{"formula": "(11-20) sodium niobate surface", "sg": "#161", "case": "5.5 Å thin film", "xc": "PBE0@PBE", "VBM depth below vacuum [eV]": 7.33}
{"formula": "(100) In2ScN3 surface", "sg": "#36", "case": "16.0 Å thin film", "xc": "HSEsol", "VBM depth below vacuum [eV]": 6.20}
{"formula": "(001) rocksalt magnesium oxide surface", "case": "4.2 Å thin film", "xc": "PW91", "VBM depth below vacuum [eV]": 5.31, "experimental value": "MgO (Fm-3m): ionisation energy = 9.1 eV (UPS)"}
{"formula": "(110) chalcopyrite silver indium telluride surface", "case": "4.6 Å thin film", "xc": "r2SCAN", "VBM depth below vacuum [eV]": 5.63}